DFT results

Crystal & Space group & System & Method & Remark & Result \\
\hline
SrCu3 & R-3m & (11-20) surface, 8.3 Å film & r2SCAN & - & E$_{surf}$ 1.03 J/m2 \\
magnesium sulfate (MgSO$_4$) & Pmn2$_1$ & neutral oxygen-site vacancy (site 1 of 3), 24-atom cell & r2SCAN & - & calculated widest gap in the density of states around E$_F$ 6.209 eV; calculated HOMO-LUMO gap 6.209 eV \\
TaNb$_5$Se$_{24}$I$_2$ & Cccm & - & HSE06 & doubtful: it includes the strain energy of another functional's geometry & mixing enthalpy with respect to P4/mnc Nb$_3$Se$_{12}$I and P4/mnc Ta$_3$Se$_{12}$I -4.084 meV per atom \\
SnGeO4 & C2/m & (001) surface, 14.8 Å film & SevenNet-0+D3(BJ) (machine-learned potential) & - & E$_{surf}$ 0.60 J/m2 \\
CsCdBrCl$_2$ & P4/mmm & - & PBEsol & - & volume per atom 29.7 Å³/atom \\
Ca$_2$Cu$_2$Si & C2/c & (010) slab, 11.0 Å film & PBEsol & - & E$_{surf}$ 0.96 J/m2 \\
Pt$_3$Cu & R-3m & (11-20) slab, 5.4 Å film & MEAM (force field) & - & E$_{surf}$ 2.06 J/m2 \\
Y$_2$NiGe$_3$ & P6/mmm & substitutional iron on the nickel site, 1 in 4 & LDA & doubtful: it includes the strain energy of another functional's geometry & substitution energy E$_{sub}$ 1.16 eV \\
Pt$_2$Ag & P2/m & - & PBEsol & - & cell length a 3.933 Å; lattice constant b 3.984 Å; unit-cell edge length c 6.220 Å; volumetric mass density 17.88 g cm⁻³; nearest-neighbor distance averaged over all atoms 2.765 Å; mean separation ⟨d⟩ between platinum and its 12 closest neighbors 2.793 Å \\
HfZrTa2Te8 & P-3m1 & I substituting for Te (site 1 of 4), 1 in 24 & r²SCAN+D3(BJ) & - & D(E) averaged from about 0.4 eV below to about 0.4 eV above E$_F$ 0.450 states/eV per atom \\
AgCuF3 & Pnma & (100) surface, 11.1 Å film & PBEsol & - & E$_{surf}$ 0.30 J/m2 \\
Be$_6$Hg$_2$Mg$_3$ZnTe$_{12}$ & Cm & - & PBEsol & doubtful & electron band mass 0.34 m0 \\